Calculated properties

According to hybrid DFT (HSE06), Na3Ac2(BO3)3 [Amm2] has a calculated direct band gap of 5.19 eV, a calculated band gap with SOC of 5.17 eV and a calculated direct gap Eg,dir with spin-orbit coupling included of 5.17 eV. At the DFT (r2SCAN) level, PuOs4P12 [Im-3, cubic] shows a net magnetization of 0.25 μ_B/atom. According to DFT (r2SCAN), Ru3Al2Si3 [P-1, triclinic] has an elastic constant C24 of 21.7 GPa, an elastic constant C25 of 2.9 GPa, an elastic constant C26 of -14.4 GPa, an elastic constant C34 of -2.2 GPa, an elastic constant C35 of 0.8 GPa and an elastic constant C36 of 10.6 GPa. At the DFT (r2SCAN) level, La2Au4Zn3Ga [P-4m2, tetragonal] shows a La 5d orbital occupancy per atom of 2.3, a barycentre of the filled part of the La 5d band referenced to the Fermi energy of -2.45 eV, a La 4f orbital occupancy per atom of 0.2, a barycentre of the filled part of the La 4f band referenced to the Fermi energy of -1.86 eV, an Au 5d orbital occupancy per atom of 9.7 and a barycentre of the filled part of the Au 5d band referenced to the Fermi energy of -4.98 eV. According to r2SCAN shifted to the HSE06 gap, CuMgO2 [I4_1/amd, tetragonal] has a refractive index for 589 nm light polarised normal to the c axis of 2.09 and a c-axis refractive index at 589 nm of 1.86. According to DFT (r2SCAN), HfGa2Al [I-4m2] has an unscreened free-carrier plasma energy ħω_p of 5.36 eV, a lowest unscreened intraband plasma energy over electric-field directions of 4.96 eV, a lowest plasmon energy ħω_pl of 16.02 eV, a solar absorptance αs (opaque) of 46 %, a VLT (10 nm film) of 18 % and a hyperbolic spectral bandwidth Δ(ħω) of 0.00 eV. According to DFT (r2SCAN), Ir2ZnIn [P4/mmm, tetragonal] has an Ir 5d contribution to N(EF) in states per eV per Ir atom of 0.35, a Zn 3d contribution to N(EF) in states per eV per Zn atom of 0.016, an In 5s contribution to N(EF) in states per eV per In atom of 0.011 and an In 5p contribution to N(EF) in states per eV per In atom of 0.10. At the DFT (r2SCAN) level, Ba5Ga2Bi [I4/mcm, tetragonal] shows an average Bader volume of Ba of 35.9 Å^3, an average Bader volume of Ga of 43.7 Å^3 and an average Bader volume of Bi of 62.6 Å^3. According to DFT (r2SCAN), K2MnS2 [Ibam] has a mean Mn spin moment together with the spin it induces in its surroundings of 4.81 μ_B. At the r2SCAN+rVV10 level, La3Ge3Br2 [C2/m, monoclinic] shows an electronic density of states at the Fermi level N(EF) of 0.27 per eV per atom. At the DFT (r2SCAN) level, Rb3DyHo2O6 [C2/m, monoclinic] shows an average Bader volume of Rb of 22.7 Å^3, an average Bader volume of Dy of 13.9 Å^3, an average Bader volume of Ho of 13.5 Å^3 and an average Bader volume of O of 15.6 Å^3. At the DFT (r2SCAN) level, Ni2CoSe4 [Imma] shows a shortest Ni–Se bond length of 2.28 angstrom and a shortest Co–Se bond length of 2.37 angstrom.